DD-PBE0 + transition-state theory with r2SCAN prefactors gives H interstitial in amorphous InGaZnO₄ (cooling rate 270 K/ps) (number of atoms: 168, sample index: 8) (remark: a learned potential made the glass; the activation energy is too high, to judge by measurements; the highest saddle's energy is only estimated) a log₁₀ D_eff (cm² s⁻¹) at 100 °C, accounting for trapping in charge state -1, with the Fermi level at the conduction-band minimum of -18.5, a log₁₀ D_eff (cm² s⁻¹) at 200 °C, accounting for trapping in charge state -1, with the Fermi level at the conduction-band minimum of -14.9, a log₁₀ D_eff (cm² s⁻¹) at 300 °C, accounting for trapping in charge state -1, with the Fermi level at the conduction-band minimum of -12.5 and a log₁₀ D_eff (cm² s⁻¹) at 400 °C, accounting for trapping in charge state -1, with the Fermi level at the conduction-band minimum of -10.9.